We ran WC on Al2LaY4(10-11) (R-3m, no. 166) (13.5 Å thick) (remark: doubtful: it includes the strain energy of another functional's geometry) and found that its surface energy is 1.1 J m-2.
When CdI2-type hafnium diselenide is calculated with r2SCAN+rVV10, the length of lattice vector a is 3.752 Å and the unit cell dimension c is 6.209 Å. Experimentally, it has a = 3.75, c = 6.16 Å (X-ray diffraction).
When Cs substituting for K in KNaRu2O6 (C2/c) (1 in 4) is calculated with PBEsol (remark: not the ground state; doubtful: two programs disagree under PBEsol), the total spin moment per cell is 8 μ_B.
When a neutral He interstitial in HfAuAl (P31m) (27-atom cell) is calculated with vdW-DF-cx, the density of states within about 0.4 eV of the Fermi energy is 0.432 states/eV per atom.
We ran r2SCAN on hcp tin(0001) (5.3 Å thick) and found that its mean NN distance is 3.200 Å, its film thickness (nucleus to nucleus) is 2.526 Å and its minimum nearest-neighbour distance is 3.200 Å.
We ran SCAN+rVV10 on Fe3Nb3SO11 (P1) (far pair) (remark: not the ground state; doubtful: it includes the strain energy of another functional's geometry) and found that its pair association energy (negative favors association) is -0.601 eV.
We ran PBEsol on MnPd2Au (P4/mmm) and found that its heat of formation is -0.2 eV/atom.
When ordered YSc1.5In0.5N3 (P3m1, no. 156) is calculated with HSE06, the calculated largest gap near EF is 1.395 eV and the calculated occupied-unoccupied gap is 1.395 eV.